Simulation summary

- gaseous ZrCl3(hfac), name: trichloro(hexafluoroacetylacetonato)zirconium: ωB97X-D3(BJ) shortest center-to-ligand Zr-Cl distance 2.324 Å, longest Zr–Cl distance from the central atom to a ligand 2.337 Å, shortest center-to-ligand Zr-O distance 2.094 Å, longest Zr–O distance from the central atom to a ligand 2.200 Å, minimum Cl-Zr-Cl angle 101 degrees, maximum bond angle θ(Cl-Zr-Cl) 115 degrees